DFT-r2SCAN gives Y₂CuTiS₅ (space group Cmc2₁) a density-of-states mass of conduction electrons of 7.5 m_0, an effective density of states for electrons at T = 300 K of 5.2e+20 per cm³, an energy difference from the first conduction band to the next with the same spin of 0.00 eV, a valence-band hole effective mass of 3.1 m_0, a hole DOS effective mass of 7.6 m_0 and an effective valence band density of states (300 K) of 5.3e+20 per cm³. r2SCAN+rVV10 predicts that C₁₆H₁₂Cd₃N₂O₁₆ (space group P-1) has a density-of-states mass of conduction electrons of 4.9 m_0, an effective density of states for electrons at T = 300 K of 2.7e+20 per cm³, an energy difference between the first and second conduction bands of 0.32 eV, a valence-band hole effective mass of 5.3 m_0, a hole DOS effective mass of 5.8 m_0 and an effective valence band density of states (300 K) of 3.5e+20 per cm³. r2SCAN+U gives NaAc₃Mn₂O₉ (space group P-3m1) a density-of-states mass of conduction electrons of 1.8 m_0, an effective density of states for electrons at T = 300 K of 6.2e+19 per cm³, an energy difference from the first conduction band to the next with the same spin of 0.52 eV, a valence-band hole effective mass of 3.8 m_0, a hole DOS effective mass of 5.8 m_0 and an effective valence band density of states (300 K) of 3.5e+20 per cm³. DFT-r2SCAN gives K3PaU2O9 (space group P-3m1) a density-of-states mass of conduction electrons of 21 m_0, an effective density of states for electrons at T = 300 K of 2.4e+21 per cm³, an energy difference from the first conduction band to the next with the same spin of 0.00 eV, a hole DOS effective mass of 40 m_0, an effective valence band density of states (300 K) of 6.3e+21 per cm³ and an energy separation to the next valence band of the same spin of 1.68 eV. r2SCAN+rVV10 predicts that Tl2Ag2PaSe4 (space group C2/m) has a density-of-states mass of conduction electrons of 0.34 m_0, an effective density of states for electrons at T = 300 K of 5e+18 per cm³, an energy difference from the first conduction band to the next with the same spin of 0.44 eV, a hole DOS effective mass of 18 m_0, an effective valence band density of states (300 K) of 1.8e+21 per cm³ and an energy separation to the next valence band of the same spin of 0.93 eV. DFT-r2SCAN gives breyite (monocalcium silicate) a density-of-states mass of conduction electrons of 0.51 m_0, an effective density of states for electrons at T = 300 K of 9e+18 per cm³, an energy difference between the first and second conduction bands of 1.09 eV, a valence-band hole effective mass of 3.1 m_0, a hole DOS effective mass of 7.7 m_0 and an effective valence band density of states (300 K) of 5.3e+20 per cm³. r2SCAN+rVV10 gives K₂BaNpS₄ (space group P2/m) a density-of-states mass of conduction electrons of 9.7 m_0, an effective density of states for electrons at T = 300 K of 7.6e+20 per cm³, an energy difference from the first conduction band to the next with the same spin of 0.00 eV, an energy of the opposite-spin conduction band minimum above the CBM of 0.90 eV, a valence-band hole effective mass of 2.3 m_0 and a hole DOS effective mass of 2.1 m_0. DFT-r2SCAN predicts that infinite-layer CaCuO₂ has a density-of-states mass of conduction electrons of 1.6 m_0, an effective density of states for electrons at T = 300 K of 5.1e+19 per cm³, an energy difference from the first conduction band to the next with the same spin of 4.29 eV, a valence-band hole effective mass of 0.46 m_0, a hole DOS effective mass of 4.0 m_0 and an effective valence band density of states (300 K) of 2e+20 per cm³. DFT-r2SCAN predicts that La4B6O15 (space group C2/c) has a density-of-states mass of conduction electrons of 5.1 m_0, an effective density of states for electrons at T = 300 K of 2.9e+20 per cm³, an energy difference between the first and second conduction bands of 0.00 eV, a valence-band hole effective mass of 7.3 m_0, a hole DOS effective mass of 9.2 m_0 and an effective valence band density of states (300 K) of 7e+20 per cm³. DFT-r2SCAN predicts that barium carbonate (BaCO₃) (space group C2/c) has a density-of-states mass of conduction electrons of 1.2 m_0, an effective density of states for electrons at T = 300 K of 3.1e+19 per cm³, an energy difference between the first and second conduction bands of 0.59 eV, a valence-band hole effective mass of 3.8 m_0, a hole DOS effective mass of 4.7 m_0 and an effective valence band density of states (300 K) of 2.6e+20 per cm³. r2SCAN+rVV10 predicts that C₄H₁₄F₄N₂Si (space group P2₁/c) has a density-of-states mass of conduction electrons of 1.4 m_0, an effective density of states for electrons at T = 300 K of 4.2e+19 per cm³, an energy difference between the first and second conduction bands of 0.82 eV, a valence-band hole effective mass of 3.3 m_0, a hole DOS effective mass of 3.5 m_0 and an effective valence band density of states (300 K) of 1.7e+20 per cm³. DFT-r2SCAN gives sodium yttrium double carbonate (NaY(CO₃)₂) (space group C2/c) a density-of-states mass of conduction electrons of 1.2 m_0, an effective density of states for electrons at T = 300 K of 3.4e+19 per cm³, an energy difference between the first and second conduction bands of 0.76 eV, a valence-band hole effective mass of 2.8 m_0, a hole DOS effective mass of 4.1 m_0 and an effective valence band density of states (300 K) of 2.1e+20 per cm³. DFT-r2SCAN gives cristobalite-type boron arsenate a density-of-states mass of conduction electrons of 0.66 m_0, an effective density of states for electrons at T = 300 K of 1.3e+19 per cm³, an energy difference between the first and second conduction bands of 2.98 eV, a valence-band hole effective mass of 3.1 m_0, a hole DOS effective mass of 8.8 m_0 and an effective valence band density of states (300 K) of 6.6e+20 per cm³. DFT-r2SCAN predicts that Sr₂PaNpO₈ (space group P2/m) has a density-of-states mass of conduction electrons of 11 m_0, an effective density of states for electrons at T = 300 K of 9.7e+20 per cm³, an energy difference between the first and second conduction bands of 0.42 eV, a valence-band hole effective mass of 3.3 m_0, a hole DOS effective mass of 4.1 m_0 and an effective valence band density of states (300 K) of 2.1e+20 per cm³. r2SCAN+rVV10 predicts that BaMg₂Sb₂ (space group P-3m1) has a density-of-states mass of conduction electrons of 1.3 m_0, an effective density of states for electrons at T = 300 K of 3.6e+19 per cm³, an energy difference between the first and second conduction bands of 1.44 eV, a valence-band hole effective mass of 0.48 m_0, a hole DOS effective mass of 0.98 m_0 and an effective valence band density of states (300 K) of 2.4e+19 per cm³. DFT-r2SCAN gives RbAlH₂ (space group Pnma) a density-of-states mass of conduction electrons of 0.55 m_0, an effective density of states for electrons at T = 300 K of 1e+19 per cm³, an energy difference between the first and second conduction bands of 0.38 eV, a valence-band hole effective mass of 0.34 m_0, a hole DOS effective mass of 1.4 m_0 and an effective valence band density of states (300 K) of 4.2e+19 per cm³. r2SCAN+rVV10 gives Fr₃H₂I (space group P-3m1) a density-of-states mass of conduction electrons of 0.45 m_0, an effective density of states for electrons at T = 300 K of 7.5e+18 per cm³, an energy difference between the first and second conduction bands of 1.33 eV, a valence-band hole effective mass of 1.4 m_0, a hole DOS effective mass of 2.7 m_0 and an effective valence band density of states (300 K) of 1.1e+20 per cm³. DFT-r2SCAN predicts that KBi₄F₁₃ (space group I-4) has a density-of-states mass of conduction electrons of 4.6 m_0, an effective density of states for electrons at T = 300 K of 2.5e+20 per cm³, an energy difference between the first and second conduction bands of 0.38 eV, a valence-band hole effective mass of 6.1 m_0, a hole DOS effective mass of 7.5 m_0 and an effective valence band density of states (300 K) of 5.1e+20 per cm³. DFT-r2SCAN gives BaBO₂(OH) (space group P2₁/c) a density-of-states mass of conduction electrons of 0.53 m_0, an effective density of states for electrons at T = 300 K of 9.7e+18 per cm³, an energy difference between the first and second conduction bands of 0.83 eV, a valence-band hole effective mass of 3.4 m_0, a hole DOS effective mass of 4.4 m_0 and an effective valence band density of states (300 K) of 2.3e+20 per cm³. DFT-r2SCAN gives zircon-type yttrium vanadate a density-of-states mass of conduction electrons of 1.2 m_0, an effective density of states for electrons at T = 300 K of 3.4e+19 per cm³, an energy difference between the first and second conduction bands of 0.62 eV, a valence-band hole effective mass of 4.1 m_0, a hole DOS effective mass of 6.0 m_0 and an effective valence band density of states (300 K) of 3.7e+20 per cm³. DFT-r2SCAN predicts that potassium ethanedioate (K₂C₂O₄) (space group Pbam) has a density-of-states mass of conduction electrons of 1.6 m_0, an effective density of states for electrons at T = 300 K of 4.9e+19 per cm³, an energy difference between the first and second conduction bands of 0.06 eV, a valence-band hole effective mass of 3.3 m_0, a hole DOS effective mass of 4.3 m_0 and an effective valence band density of states (300 K) of 2.3e+20 per cm³. r2SCAN+rVV10 gives RbLaCdS₃ (space group Cmcm) a density-of-states mass of conduction electrons of 0.36 m_0, an effective density of states for electrons at T = 300 K of 5.4e+18 per cm³, an energy difference between the first and second conduction bands of 0.45 eV, a valence-band hole effective mass of 2.7 m_0, a hole DOS effective mass of 6.0 m_0 and an effective valence band density of states (300 K) of 3.7e+20 per cm³. DFT-r2SCAN gives Ca₂PoF₂ (space group I4/mmm) a density-of-states mass of conduction electrons of 2.5 m_0, an effective density of states for electrons at T = 300 K of 9.8e+19 per cm³, an energy difference between the first and second conduction bands of 1.56 eV, a valence-band hole effective mass of 0.44 m_0, a hole DOS effective mass of 3.7 m_0 and an effective valence band density of states (300 K) of 1.8e+20 per cm³. r2SCAN+rVV10 predicts that C15H9Cl2NO3 (space group P-1) has a density-of-states mass of conduction electrons of 2.6 m_0, an effective density of states for electrons at T = 300 K of 1e+20 per cm³, an energy difference between the first and second conduction bands of 0.12 eV, a valence-band hole effective mass of 5.9 m_0, a hole DOS effective mass of 5.2 m_0 and an effective valence band density of states (300 K) of 3e+20 per cm³. r2SCAN+rVV10 predicts that KYGeCl₆ (space group P-31c) has a density-of-states mass of conduction electrons of 12 m_0, an effective density of states for electrons at T = 300 K of 9.9e+20 per cm³, an energy difference between the first and second conduction bands of 0.00 eV, a valence-band hole effective mass of 18 m_0, a hole DOS effective mass of 21 m_0 and an effective valence band density of states (300 K) of 2.4e+21 per cm³. DFT-r2SCAN gives Cs2KCrH6 (space group Fm-3m) a density-of-states mass of conduction electrons of 5.0 m_0, an effective density of states for electrons at T = 300 K of 2.8e+20 per cm³, an energy difference from the first conduction band to the next with the same spin of 0.11 eV, a hole DOS effective mass of 39 m_0, an effective valence band density of states (300 K) of 6.1e+21 per cm³ and an energy separation to the next valence band of the same spin of 0.00 eV. r2SCAN+rVV10 predicts that C₁₄H₁₁LiO₄ (space group P-1) has a density-of-states mass of conduction electrons of 2.6 m_0, an effective density of states for electrons at T = 300 K of 1.1e+20 per cm³, an energy difference between the first and second conduction bands of 0.02 eV, a valence-band hole effective mass of 3.5 m_0, a hole DOS effective mass of 7.1 m_0 and an effective valence band density of states (300 K) of 4.7e+20 per cm³. r2SCAN+U predicts that Li2NiMn2TiO8 (space group C2/m) has a density-of-states mass of conduction electrons of 7.6 m_0, an effective density of states for electrons at T = 300 K of 5.3e+20 per cm³, an energy difference from the first conduction band to the next with the same spin of 0.00 eV, a valence-band hole effective mass of 2.6 m_0, a hole DOS effective mass of 5.7 m_0 and an effective valence band density of states (300 K) of 3.4e+20 per cm³. r2SCAN+rVV10 gives Ba₄GeAs₄ (space group P-43n) a density-of-states mass of conduction electrons of 5.0 m_0, an effective density of states for electrons at T = 300 K of 2.8e+20 per cm³, an energy difference between the first and second conduction bands of 0.00 eV, a valence-band hole effective mass of 1.2 m_0, a hole DOS effective mass of 6.4 m_0 and an effective valence band density of states (300 K) of 4.1e+20 per cm³. DFT-r2SCAN gives La₂AmO₅ (space group C2/c) a density-of-states mass of conduction electrons of 10 m_0, an effective density of states for electrons at T = 300 K of 8.2e+20 per cm³, an energy difference from the first conduction band to the next with the same spin of 0.10 eV, an energy of the opposite-spin conduction band minimum above the CBM of 1.64 eV, a valence-band hole effective mass of 11 m_0 and a hole DOS effective mass of 10 m_0. DFT-r2SCAN gives CaSnV₂O₈ (space group C2/m) a density-of-states mass of conduction electrons of 5.6 m_0, an effective density of states for electrons at T = 300 K of 3.3e+20 per cm³, an energy difference between the first and second conduction bands of 0.41 eV, a valence-band hole effective mass of 2.2 m_0, a hole DOS effective mass of 2.6 m_0 and an effective valence band density of states (300 K) of 1e+20 per cm³. r2SCAN+rVV10 predicts that NpI₂F (space group R3m) has a density-of-states mass of conduction electrons of 3.6 m_0, an effective density of states for electrons at T = 300 K of 1.7e+20 per cm³, an energy difference from the first conduction band to the next with the same spin of 0.24 eV, a valence-band hole effective mass of 22 m_0, a hole DOS effective mass of 15 m_0 and an effective valence band density of states (300 K) of 1.4e+21 per cm³.